Calculated properties

## Bi_i in amorphous Si3N4, q = -1, average of the lowest-energy sites of the cells
r²SCAN results
remark: a learned potential made the glass; the guest binds to a flaw of the glass in some cells
Bader partial charge of bismuth: 0.97 e
total spin magnetic moment: 0 Bohr magnetons

## Bi/1T-TiS2 monolayer with one upper-face S monovacancy (one Bi atom, no substrate), at the site where it settles coming from above
r2SCAN+rVV10 results
Bader partial charge of bismuth: 0.57 e
Hirshfeld spin moment of Bi: 0.04 Bohr magnetons
total spin magnetic moment: 2.95 Bohr magnetons
distance of closest approach between Bi and S atoms: 2.69 Å
distance of closest approach between Bi and Ti atoms: 3.06 Å

## Bi/1H-MoS2 free-standing monolayer with one S2 double vacancy, both S atoms of a column removed (one Bi atom), where the atom settles on the sheet
r2SCAN+rVV10 results
Bader partial charge of bismuth: 0.33 e
Hirshfeld spin moment of Bi: 0.27 Bohr magnetons
total spin magnetic moment: 1 Bohr magnetons
distance of closest approach between Bi and Mo atoms: 2.85 Å

## corundum (Al2O3), Bi on Al's site, charge -2, atom: Bi with 6 O at 2.15 to 2.77 Å, part of the defect
r²SCAN results
ground-state Bader charge of Bi: 0.74 e